| Compound | Space group | Case | Method | Remark | Result |
|---|---|---|---|---|---|
| monoclinic Ga$_2$AlAs$_3$ | Cc, monoclinic | neutral Al self-interstitial, 48-atom supercell, referenced to the pure elements | DFT-r2SCAN | - | ΔE$_f$ 3.38 eV |
| monoclinic TiTa$_2$W$_4$ | C2/m, monoclinic | (001) facet, 21.3 Å thick | DFT-PBEsol | - | WF 4.16 eV |
| rhombohedral Ba$_3$Ti$_4$O$_9$ | R-3m, rhombohedral | neutral Ti vacancy (site 1 of 2), 32-site supercell | r2SCAN+rVV10 | - | DOS within ~0.4 eV of E$_F$ 0.267 states/eV per atom; degree of spin polarisation around E$_F$ 67.47 %; net μ$_{spin}$ per cell 3.993 μ_B; largest single-site spin moment (m$_{max}$) 0.622 μ_B |
| tetragonal YSi$_2$TaO$_8$ | I-4m2, tetragonal | - | DFT-r2SCAN | - | electron band mass 2.07 m_e |
| tetragonal Sc$_3$Co$_2$Pd | P4/mmm, tetragonal | - | PBEsol+SOC | - | magnetization M 0.14 Bohr magnetons per atom |
| monoclinic Rh$_2$AsSb | P2$_1$/c, monoclinic | Bi atom occupying an As lattice site, 25% Bi doping | rVV10 | - | DOS within ~0.4 eV of E$_F$ 0.520 states/eV per atom |
| tetragonal Pt$_2$Pd$_9$Cu | P4/mmm, tetragonal | - | DFT (LDA) | - | DOS within ~0.4 eV of E$_F$ 1.527 states/eV per atom |
| orthorhombic DyNiIn$_2$ | Cmcm, orthorhombic | (001) facet, 7.4 Å thick | DFT-PBEsol | - | calculated bandgap 0.00 eV |
| monoclinic Sr$_3$Zn$_8$Ga$_3$ | C2/m, monoclinic | neutral Ga vacancy (4-fold site), 28-site supercell | DFT-PBEsol | - | DOS within ~0.4 eV of E$_F$ 0.444 states/eV per atom |
| K4RhO5 | I4 | Pd substituting for Rh, 1 in 4 | DFT-HSE06 | - | a 8.120 Å; cell parameter along the c axis 5.425 Å; average distance from the impurity site to the 5 nearest atoms 1.916 Å; ΔV$_{atom}$/V$_{atom}$ 0.635 % |
| trigonal ZrTiWTe$_6$ | P312, trigonal | - | r2SCAN+rVV10 | - | DOS within ~0.4 eV of E$_F$ 0.579 states/eV per atom |
| monoclinic SrAu$_2$Sn$_2$ | P2$_1$/m, monoclinic | - | DFT-r2SCAN | - | formation energy per atom -0.59 eV/atom |
| monoclinic Pb$_5$CdS$_6$ | C2/m, monoclinic | - | HISS+SOC | doubtful | electron band mass 0.21 m_e |
| 6H-BaFeO$_3$ | - | Ir atom occupying a Fe lattice site (site 1 of 2), 1 out of 6 | optB88-vdW+U | - | DOS within ~0.4 eV of E$_F$ 0.322 states/eV per atom; degree of spin polarisation around E$_F$ 25.66 %; net μ$_{spin}$ per cell 20.93 μ_B; largest single-site spin moment (m$_{max}$) 4.264 μ_B |
| rhombohedral CsLaIn$_2$Br$_6$ | R3, rhombohedral | neutral Cs self-interstitial, 30-atom supercell, referenced to the pure elements | DFT-HSE06 | doubtful: it includes the strain energy of another functional's geometry | ΔE$_f$ -0.15 eV |
| tetragonal TiMo$_5$Al$_2$ | P-4m2, tetragonal | Zn atom occupying an Al lattice site, 25% Zn doping | DFT-PBEsol | - | DOS within ~0.4 eV of E$_F$ 0.776 states/eV per atom |